Simulation summary

r2SCAN run on Mg2Zn5STe6 (space group R3m, #160), neutral missing tellurium atom (V_Te) (site 2 of 6), 42 atoms per supercell finished: mean outward displacement of first-shell atoms from the defect site = 0.097 Å, largest host-atom relaxation distance = 1.900 Å
r2SCAN run on zirconium palladium arsenide (ZrPd5As) (space group P4/mmm, #123), neutral antisite arsenic on the palladium sublattice (As_Pd) (12-fold site), 28 atoms per supercell finished: mean outward displacement of first-shell atoms from the defect site = 0.042 Å, largest host-atom relaxation distance = 0.063 Å
r2SCAN run on AuInCr4S8 (space group F-43m), neutral In-on-Cr antisite, 28-atom cell finished: mean outward displacement of first-shell atoms from the defect site = 0.153 Å, largest host-atom relaxation distance = 0.195 Å
r2SCAN run on Ga8P5As3 (space group R3m, #160), neutral antisite arsenic on the gallium sublattice (As_Ga) (site 2 of 8), 48 atoms per supercell finished: mean outward displacement of first-shell atoms from the defect site = 0.146 Å, largest host-atom relaxation distance = 0.269 Å
PBEsol run on EuZn intermetallic (space group P4/mmm, #123), neutral missing europium atom (V_Eu), 32 atoms per supercell finished: mean outward displacement of first-shell atoms from the defect site = -0.002 Å, largest host-atom relaxation distance = 0.071 Å
r2SCAN run on Nb2Rh3Zn intermetallic (space group P4/mmm, #123), neutral missing niobium atom (V_Nb), 24 atoms per supercell finished: mean outward displacement of first-shell atoms from the defect site = -0.096 Å, largest host-atom relaxation distance = 0.257 Å
r2SCAN run on RuRh2Co intermetallic (space group P4/mmm, #123), neutral missing cobalt atom (V_Co), 32 atoms per supercell finished: mean outward displacement of first-shell atoms from the defect site = -0.002 Å, largest host-atom relaxation distance = 0.039 Å
r2SCAN run on strontium iron copper oxide (Sr3FeCu2O9) (space group P-3, #147), neutral missing strontium atom (V_Sr) (site 1 of 2), 45 atoms per supercell finished: mean outward displacement of first-shell atoms from the defect site = 0.102 Å, largest host-atom relaxation distance = 0.115 Å
r2SCAN run on WPdNi2Ge2 (space group P4mm), neutral Ge-on-Pd antisite, 24-atom cell finished: mean outward displacement of first-shell atoms from the defect site = -0.023 Å, largest host-atom relaxation distance = 0.569 Å
r2SCAN run on Mg2Co3Ga intermetallic (space group R-3m, #166), neutral antisite magnesium on the gallium sublattice (Mg_Ga), 24 atoms per supercell finished: mean outward displacement of first-shell atoms from the defect site = 0.046 Å, largest host-atom relaxation distance = 0.060 Å
r2SCAN run on Sc3HfAl8 (space group P3m1), neutral Sc vacancy (next to 12 Al, 1 Hf and 3 Sc), 36-atom cell finished: mean outward displacement of first-shell atoms from the defect site = -0.002 Å, largest host-atom relaxation distance = 0.129 Å
r2SCAN run on Zn3AsBr2I (space group Pm), neutral Zn vacancy (next to 1 As and 3 Br), 28-atom cell finished: mean outward displacement of first-shell atoms from the defect site = 0.213 Å, largest host-atom relaxation distance = 0.323 Å